DFT results

Q: What does r2SCAN+rVV10 give for a T-phase (P42/nmc) Hf0.5Zr0.5O2 (110) film with 6 layers of metal ions and vacuum on both sides (Miller indices referred to a 3.6 × 3.6 × 5.2 Å cell, alternating Hf and Zr planes, 1 O each replaced by 2 Cl per surface per 26 Å² cell) (remark: not checked against measurements; the film left that phase as it relaxed, and what it became depends on the search)?
A: The effective CN in cation plane 1, counted from the surface of higher vacuum energy is 5.3, the effective CN in cation plane 2, counted from the surface of higher vacuum energy is 6.6, the effective CN in cation plane 3, counted from the surface of higher vacuum energy is 6.6, the effective CN in cation plane 4, counted from the surface of higher vacuum energy is 6.6, the effective CN in cation plane 5, counted from the surface of higher vacuum energy is 6.5 and the effective CN in cation plane 6, counted from the surface of higher vacuum energy is 5.4.

Task: estimate the r2SCAN+rVV10 result for a free-standing (100) slab of cubic (Fm-3m) ZrO2 with 6 cation layers (after adsorption of 2 H2O per 26 Å² on each of the two surfaces) (remark: not checked against measurements; the film left that phase as it relaxed, and what it became depends on the search; sensitive to the arrangement of H).
Answer: effective CN in cation plane 1, counted from the surface of higher vacuum energy 7.9, effective CN in cation plane 2, counted from the surface of higher vacuum energy 6.6, effective CN in cation plane 3, counted from the surface of higher vacuum energy 7.2, effective CN in cation plane 4, counted from the surface of higher vacuum energy 7.3, effective CN in cation plane 5, counted from the surface of higher vacuum energy 6.5 and effective CN in cation plane 6, counted from the surface of higher vacuum energy 7.9